compound & symmetry & system & theory & remark & result \\
\hline
Zn(Me-amd)(C2H5) adsorbed on Ir(111) & - & Me-amd: N,N'-dimethylacetamidinate & detailed balance with unit sticking on optB88-vdW//rev-vdW-DF2 & the same calculation in rev-vdW-DF2 missed its lab check on binding energies & common logarithm of the desorption rate coefficient k_des in s⁻¹ at 200 °C -10.0; common logarithm of the desorption rate coefficient k_des in s⁻¹ at 300 °C -4.4; common logarithm of the desorption rate coefficient k_des in s⁻¹ at 400 °C -0.6 \\
baddeleyite (ZrO2) & - & Ca at the Zr position, net spin 0 μB at charge 0 and 1 μB at charge -1 & DD-r²SCAN & one charge is never the lowest (negative U) & trap level E_t − E_v (0/-) 1.82 eV; trap depth E_c − E_t (0/-) 4.19 eV \\
one Xe atom on free-standing graphene with a ten-atom hole (two fused rings) whose 8 rim atoms each carry one H & - & in its physisorption well & r²SCAN+rVV10 & - & total magnetic moment 0.00 Bohr magnetons \\
wurtzite ZnO & P63mc, No. 186 & Si at the Zn position, charge +2, no free-carrier scattering, 1e20 defects/cm³ & HSE06 (partly with r²SCAN force constants) + T-matrix and Boltzmann transport & the same calculation in r2SCAN missed its lab check on dopants that give free carriers & mean phonon-defect scattering rate at 1.5 THz (mass perturbation only) 0.24 ns⁻¹; mean phonon-defect scattering rate at 2 THz (mass perturbation only) 0.73 ns⁻¹; mean phonon-defect scattering rate at 3 THz (mass perturbation only) 5.7 ns⁻¹; mean phonon-defect scattering rate at 4 THz (mass perturbation only) 19 ns⁻¹ \\
C & Fd-3m & interstitial H, charge -1 & r2SCAN & - & smallest eigenvalue of the on-site force-constant matrix of H 7.6 eV/Å²; on-site force constant of H along the intermediate principal axis 7.6 eV/Å²; on-site spring constant k_max of hydrogen in the direction of greatest stiffness 20.7 eV/Å² \\
gaseous MoHCl3(NCMe)2 & - & NCMe: acetonitrile & PBE0-D3(BJ) & - & electric dipole moment 10.88 D; E_HOMO -5.81 eV; theoretical HOMO-LUMO energy gap 3.49 eV; ZPE 277.3 kJ mol⁻¹; molar entropy under standard conditions of pressure, 298 K 543 J/(mol K); strongest infrared absorption peak, harmonic wavenumber 353 cm^-1 \\
beta-Ga2O3 (C2/m) containing 1.6×10²¹ zirconium atoms per cubic centimeter in place of 4.17% of its gallium atoms & - & periodic array of neutral dopants, site beside 6 O, at the undoped r2SCAN lattice, site symmetry m, no spin-orbit coupling & TASK on r²SCAN geometries & not checked against measurements & scattering potential of the dopant for conduction electrons (product of cell volume and r.m.s. matrix element, wave vector change 0.67 Å⁻¹, 1.21 eV from the band edge) 6 eV Å³ \\
transition state of the gas-phase silylation Pt(MeCp)(CH3)3 + SiH2Cl2 → Pt(SiHCl2)(MeCp)(CH3)2 + CH4 & - & singlet path, step 2 of 2 & ωB97X-D3(BJ) & - & abs(ν_imag) 514 cm^-1; length of the additional Pt-H bond between the two reactants 1.53 Å; Mayer bond order for the additional inter-reactant Pt-H bond 0.70; length of the additional C-Si bond between the two reactants 2.37 Å; Mayer bond order for the additional inter-reactant C-Si bond 0.43; net charge of the first reactant fragment from Hirshfeld population analysis 0.02 e \\
CoSi & P213, No. 198 & interstitial O atom, under 1 bar each of H2O and H2, if no compound forms & PBEsol on rescaled r²SCAN geometries & not checked against measurements & log10 of the oxygen solubility (atoms per host atom) at 100 °C -51.6; log10 of the oxygen solubility (atoms per host atom) at 400 °C -29.6; log10 of the oxygen solubility (atoms per host atom) at 800 °C -19.3 \\
AlHBr* → AlBr* + H* on Mo(110) & - & - & RPBE//rev-vdW-DF2 & a bond is so stretched that an adsorbate may be little more than its pieces; the top lies below the separated reactants or products & activation barrier relative to the adsorbed reactant -0.17 eV \\
InGaZnO4 & P2/m, No. 10 & complex formed by Al at the Zn position and Mg at the Zn position, Ga and Zn ordered in rows, charge +1 & r2SCAN & such values missed their lab check & initial-state chemical shift of the oxygen 1s binding energy for one atom 1.0 Å from the centre of the defect, referenced to the perfect lattice 0.17 eV; initial-state chemical shift of the oxygen 1s binding energy for one atom 2.4 Å from the centre of the defect, referenced to the perfect lattice 0.57 eV; initial-state chemical shift of the oxygen 1s binding energy for one atom 2.5 Å from the centre of the defect, referenced to the perfect lattice 0.36 eV; initial-state O 1s core-level shift (CLS) in binding energy vs. pristine bulk, mean over 2 atoms 2.6 Å from the defect centre 0.01 eV; O 1s binding energy shift from the defect-free crystal in the initial-state approximation, for one atom 2.7 Å from the defect centre (lower value of 2 site types at this distance) 0.51 eV; O 1s BE shift vs. defect-free bulk in the initial-state approximation (single atom 2.7 Å from the defect centre, higher-valued of 2 environments at this distance) 0.78 eV \\
the gas-phase ligand exchange TaI5 + Al(CH3)2Cl → TaClI4 + Al(CH3)2I & - & - & CCSD(T)//ωB97X-D3(BJ) & not checked against measurements & enthalpy change of the reaction at 298 K 2.0 kJ mol⁻¹ \\
single Cu adatom on Cu(100) under 3% biaxial compressive strain & - & - & r²SCAN+rVV10 & this method missed its lab check on metal adatoms & adatom adsorption energy, E_ads = E(slab+atom) − E(slab) − E(atom) -3.392 eV \\
gas-phase formation of CrH(O)2Cl and SiH3SiH2Cl from CrO2Cl2 and Si2H6 via ligand exchange & - & - & transition-state theory with Eckart tunneling on ωB97M-V//ωB97X-D3(BJ) & not checked against measurements & log10 of the reaction efficiency k/k_coll at 100 °C in the high-pressure limit -18.7; log10 of the reaction efficiency k/k_coll at 200 °C in the high-pressure limit -15.8; log10 of the reaction efficiency k/k_coll at 300 °C in the high-pressure limit -13.9; log10 of the reaction efficiency k/k_coll at 400 °C in the high-pressure limit -12.5 \\
fluorine interstitial defect in amorphous In-Ga-Zn oxide of metal composition In:Ga:Zn = 5:1:3 & - & charge -1, as a fluoride ion, with F bonded to In at 2.12 Å, Zn at 2.12 Å & r2SCAN & a learned potential made the glass & highest defect-mode frequency in the harmonic, fixed-host approximation 391 cm^-1; Bader effective charge of that F -0.80 e \\
cobalt at the coincidence interface joining Ru(0001) to a graphene bilayer & - & one solute atom per 0.82 nm², matched at 13:16 surface cells, rotated by 13.9°, graphene strained by -1% and -1% & RPBE+D4 & not checked against measurements; an idealized interface, with no sites tried inside the graphene & E_seg,min (from a bulk Ru substitutional site, negative if bound) -0.36 eV \\